At the RPBE//rev-vdW-DF2 level, the reaction SiH2I2* → SiH2I* + I* on Si-terminated NiSi2(111) precovered with 6.1 I per nm² (1.15 nm² cell) shows an Ea,rev (from separately adsorbed products) of 0.43 eV and a saddle-point energy with respect to the gaseous reactant of 1.88 eV. At the r2SCAN ΔSCF on r2SCAN+rVV10 geometries level, an F atom (bonded to 2 Ga of the surface) of reacted HF (split into F (on Ga) and H (on O)) on β-Ga2O3 (010) surface without adsorbates (coverage 0.73 per nm²) (remark: not checked against measurements; the surface is metastable, as it has a lower form; other products may be lower) shows a chemical shift ΔEb of the fluorine 1s binding energy relative to fluorine bonded to hydrogen in HF vapour of -2.91 eV, an initial-state term of ΔEB(F 1s) relative to F attached to H in HF gas of 0.70 eV and a screening contribution to the F 1s binding energy shift with respect to F bound to H in gaseous HF of -3.61 eV. At the DD-r2SCAN level, the Sn_Hf-C_O complex in monoclinic hafnium dioxide (on the O site with 3 Hf neighbours at a mean 2.08 Å, net spin 0 μB at charge +2 and 1 μB at charge +1, in a metastable form at charge +2) (remark: a lower electronic state was found; one charge is never the lowest (negative U); such values missed their lab check) shows a vertical transition energy for radiative electron capture, initial charge state +2 of 2.57 eV and a vertical excitation energy from the defect level to the CBM, initial charge state +1 of 5.28 eV. At the r2SCAN on HSE06 geometries level, the Sc_Si-As_Si complex in 4H-carborundum (4H polytype, charge +1, spin 1/2, on the hexagonal site of Si and the quasi-cubic site of Si, about Cs symmetry, nucleus: C with 3 Si at 1.86 to 1.88 Å and 1 Sc at 2.16 Å, with the most spin) shows a Voronoi atomic spin population ρ of 0.535 electrons.